Computed values

At the PET-MAD-S 1.6 (machine-learned potential) level, monoclinic FrRbKH3 (C2/m) shows a formation energy per atom of -0.2 eV/atom. At the r²SCAN level, cubic ThN (Fm-3m) (using the ScN cell parameters) shows a mean NN distance of 2.255 Å and an average distance from the Th site to its 6 nearest neighbors of 2.255 Å. At the GAM level, orthorhombic Ca2RhPdGa (Imm2) shows a DOS within ~0.2 eV of E_F of 0.452 states/eV per atom. According to HSE, rhombohedral GdScO2 (R-3m) has a largest local magnetic moment (spin contribution) of 6.890 μB. At the mBEEF level, triclinic ordered AgAlSeTe0.5S0.5 (P1) shows a CBM effective mass of 0.19 m_e. At the r²SCAN level, ZnSc2InN (P4/mmm) shows a computed bandgap energy of 0.0 eV. According to r²SCAN, monoclinic Sr2LuSbO6 (C2/m) (using the Sr2LuBiO6 cell parameters) has a min. optical phonon freq. at Γ (imag. as negative) of 49.86 cm⁻¹, a one-third of the trace of the high-frequency dielectric tensor of 3.779 and a n_∞ (orientational average) of 1.944. According to SevenNet-0 (machine-learned potential), rhombohedral Sr3Sc4O9 (R-3m) has a stiffness matrix element C44 of 40.77 GPa, a maximum zone-centre vibrational frequency of the computational cell of 736.8 cm⁻¹, a Poisson's ratio (Hill) of 0.289, an aggregate compressional wave velocity V_P of 6.826 km s⁻¹, a transverse sound velocity v_t of the polycrystalline aggregate of 3.716 km s⁻¹ and a Debye temperature from elastic constants of 510.2 K. According to r²SCAN, tetragonal ZrHf2W (P4/mmm) (using the ZrTi2W cell parameters) has a DOS within ~0.2 eV of E_F of 1.227 states/eV per atom, a Fermi velocity averaged over the Fermi surface of 4.436 10⁵ m/s, a Drude plasma energy ħω_p averaged over directions of 6.618 eV, an ab-plane unscreened plasma frequency of 7.193 eV, an intraband plasma frequency ω_p (E ∥ c) of 5.282 eV and an orientationally averaged ρλ figure of merit of 5.723 10⁻¹⁶ Ω m². At the GGA-PBEsol level, Rb7LiO4 (P-43m) shows a CBM effective mass of 0.36 m_e. At the r²SCAN level, CsInS2 (I-4m2) shows an atomic volume of 30 Å³ per atom. At the MACE-MPA-0 (machine-learned potential) level, orthorhombic Mg5TiSn2 (C222) shows a formation energy per atom of -0.1 eV/atom.